Computed values

DFT-r2SCAN predicts that TiRhPdAl (I-4m2, no. 119) has a real permittivity ε′ at 633 nm of 8.7 and an absorptive part ε2 of the complex permittivity for 633 nm light of 22.
DFT-r2SCAN gives LaPd5Au2 (I4/mmm, no. 139) a real permittivity ε′ at 633 nm of -2.7 and an absorptive part ε2 of the complex permittivity for 633 nm light of 24.
DFT-r2SCAN predicts that LaPdZn4 (Pmma, no. 51) has a real permittivity ε′ at 633 nm of -7.4 and an absorptive part ε2 of the complex permittivity for 633 nm light of 21.
DFT-r2SCAN gives Ta2Nb3W3 (Immm, no. 71) a real permittivity ε′ at 633 nm of -2.5 and an absorptive part ε2 of the complex permittivity for 633 nm light of 22.
DFT-r2SCAN gives VW5Ir6 (Immm, no. 71) a real permittivity ε′ at 633 nm of 6.4 and an absorptive part ε2 of the complex permittivity for 633 nm light of 28.
DFT-r2SCAN gives V2H (C2/m) a real permittivity ε′ at 633 nm of 3.7 and an absorptive part ε2 of the complex permittivity for 633 nm light of 25.
DFT-r2SCAN gives ScCoBi (F-43m) a real permittivity ε′ at 633 nm of 10 and an absorptive part ε2 of the complex permittivity for 633 nm light of 14.
DFT-r2SCAN gives Ba2MgSn7 (P-4m2, no. 115) a real permittivity ε′ at 633 nm of 0.75 and an absorptive part ε2 of the complex permittivity for 633 nm light of 26.
DFT-r2SCAN gives CaPt (P63/mmc, no. 194) a real permittivity ε′ at 633 nm of 0.05 and an absorptive part ε2 of the complex permittivity for 633 nm light of 5.1.
DFT-r2SCAN gives Ta3W4 (I4/mmm, no. 139) a real permittivity ε′ at 633 nm of -1.1 and an absorptive part ε2 of the complex permittivity for 633 nm light of 22.
r2SCAN+rVV10 predicts that La3ScTe4 (Cmmm, no. 65) has a real permittivity ε′ at 633 nm of 0.37 and an absorptive part ε2 of the complex permittivity for 633 nm light of 3.5.
DFT-r2SCAN predicts that Sc2AuSi2 (P4/mbm, no. 127) has a real permittivity ε′ at 633 nm of 3.7 and an absorptive part ε2 of the complex permittivity for 633 nm light of 18.
DFT-r2SCAN gives La7Co2Ga2 (Cmmm, no. 65) a real permittivity ε′ at 633 nm of -1.9 and an absorptive part ε2 of the complex permittivity for 633 nm light of 23.
DFT-r2SCAN predicts that CeGa6 (P4/nbm, no. 125) has a real permittivity ε′ at 633 nm of 5.9 and an absorptive part ε2 of the complex permittivity for 633 nm light of 31.
DFT-r2SCAN gives W5P4 (I4/m, no. 87) a real permittivity ε′ at 633 nm of 14 and an absorptive part ε2 of the complex permittivity for 633 nm light of 24.
r2SCAN+rVV10 predicts that La4GeS3 (I4/mmm, no. 139) has a real permittivity ε′ at 633 nm of 1.9 and an absorptive part ε2 of the complex permittivity for 633 nm light of 6.8.